First-principles data

clean TiN(100), reaction [C3H4F3S]* + Ru(tmm)(CO)3 → [C3H4F3S]Ru(tmm)(CO)2* + CO (Ru(tmm)(CO)3 = tricarbonyl(trimethylenemethane)ruthenium) at a full inhibitor layer of CF3C2H4SH (bound by CF3C2H4SH → C3H4SF3* + ½ H2; 5.6 per nm²), less one molecule per cell,, simulation cell cross-section 1.78 nm² / optB88-vdW//r2SCAN+rVV10 (remark: not checked against measurements; from a constrained structure, not a true saddle) / transition-state energy (relative to the separated reactants): 3.93 eV
amorphous HfO2 surface bearing 6.7 OH groups per nm², reaction HfCl4 → HfCl3* + Cl* at a full inhibitor layer of 1,2,4-triazole (bound by triazole + OH* → C2H2N3* + H2O; 4.2 per nm²), less one molecule per cell,, 10 Pa gas pressure, 1.19 nm² cell / transition-state theory on ωB97M-V//r2SCAN+rVV10 (remark: not checked against measurements; an unconfirmed saddle; one patch of a glass that a learned potential made; with estimated vibrations) / Arrhenius activation energy of the reaction from the adsorbed state (250 °C): 1.07 eV / log10 of the rate constant of the reaction from the adsorbed state in s⁻¹ (250 °C): 2.4 / log10 of the reverse rate constant in s⁻¹ (250 °C): 1.3 / log10 of the forward rate per site in s⁻¹, ignoring the reverse reaction (250 °C): 2.4
bare Ru(0001) surface, bis(cyclopentadienyl)cobalt adsorbed on a full inhibitor layer of acetylacetone (enol) (bound by Hacac → C5H7O2* + ½ H2; 2.5 per nm²), simulation cell cross-section 1.57 nm² / transition-state theory on rev-vdW-DF2//r2SCAN+rVV10 (remark: not checked against measurements; with estimated vibrations) / Arrhenius activation energy of molecular desorption (250 °C): 0.79 eV / log10 of the rate constant of molecular desorption in s⁻¹ (150 °C): 7.1 / log10 of the rate constant of molecular desorption in s⁻¹ (250 °C): 8.9 / log10 of the rate constant of molecular desorption in s⁻¹ (350 °C): 10.1
a-Si3N4 with an areal density of 4.3 per nm² for NH2 and 4.3 per nm² for NH, reaction [C8H17O3P]H* + HfCl4 → [C8H17O3P]HfCl3* + HCl at a full inhibitor layer of octylphosphonic acid (bound by OctPO3H2 + NH2* → PC8H18O3* + NH3; 4.3 per nm²), less one molecule per cell,, simulation cell cross-section 1.16 nm² / ωB97M-V//r2SCAN+rVV10 (remark: not checked against measurements; from a constrained structure, not a true saddle; its edge-sharing tetrahedra may be unusually reactive; one patch of a glass that a learned potential made; the reference layer relaxed to a lower form; the slab has a lower form; the top may be a constrained point on the way into the layer) / transition-state energy (relative to the separated reactants): -0.29 eV
bare Cu(111), reaction [C4H9N]H* + RuO4 → [C4H9N]ORuO2(OH)* at a full inhibitor layer of butylamine (bound by BuNH2 → C4H10N* + ½ H2; 6.1 per nm²), 1.48 nm² cell, gas at 10 Pa / transition-state theory on optB88-vdW//r2SCAN+rVV10 (remark: not checked against measurements; an unconfirmed saddle; with estimated vibrations) / log10 of the reverse rate constant in s⁻¹ (250 °C): -1.0
OCH3-functionalized α-cristobalite SiO2(101) (4.9 groups nm⁻²), reaction RuO4 → RuO4* (with its Ru=O added across a bond of the surface's Si, which opens), 10 Pa gas pressure, 1.63 nm² cell / transition-state theory on r2SCAN+rVV10 (remark: this method missed its lab check on sticking probabilities; the product can fall back, so it assumes a further step that takes 1 s; the product is barely a minimum; with estimated vibrations) / log10 of the net rate per site in s⁻¹, ignoring competing reactions (150 °C): -31.0 / log10 of the net rate per site in s⁻¹, ignoring competing reactions (250 °C): -27.7 / log10 of the net rate per site in s⁻¹, ignoring competing reactions (350 °C): -25.4 / log10 of the net rate per site in s⁻¹, ignoring competing reactions (450 °C): -23.7
bare W(110) surface, reaction Hf(OiPr)4 → Hf(OiPr)3* + OiPr* (Hf(OiPr)4 = tetraisopropoxohafnium) at a full inhibitor layer of butanethiol (bound by BuSH → C4H9S* + ½ H2; 6.1 per nm²), less one molecule per cell,, 10 Pa gas pressure, 1.48 nm² cell / transition-state theory on rev-vdW-DF2//r2SCAN+rVV10 (remark: not checked against measurements; from a constrained structure, not a true saddle; the reference layer relaxed to a lower form; with estimated vibrations) / log10 of the rate constant of the reaction from the adsorbed state in s⁻¹ (250 °C): -47.2